First-principles data

With PET-OMat-S+D3(BJ) (machine-learned potential), we obtain for Ag₂MgS₄Ti (I4̄) an average volume per atom of 22.1 Å³/atom.
With MACE-MPA-0 (machine-learned potential), we obtain for CaFeGe2O6 (C2/c) an average volume per atom of 12.7 Å³/atom.
With PET-OMat-S (machine-learned potential), we obtain for As₄Fe₅ (Imm2) an average volume per atom of 13.9 Å³/atom.
Calculations on BrGaS (Pmn2₁) with rVV10 yield an average volume per atom of 25.8 Å³/atom.
Calculations on Ga₂Rb₂SSe₃ (P1) with PET-MAD-S 1.6 (machine-learned potential) yield an average volume per atom of 31.3 Å³/atom.
With PET-OMat-S (machine-learned potential), we obtain for Y2Si3Ge3 (C2/m) an average volume per atom of 20.0 Å³/atom.
Calculations on AlNiZr (P6̄2m) with r2SCAN yield an average volume per atom of 15.8 Å³/atom.
Calculations on Mo₂Ru₅W (Fmm2) with PBEsol yield an average volume per atom of 14.1 Å³/atom.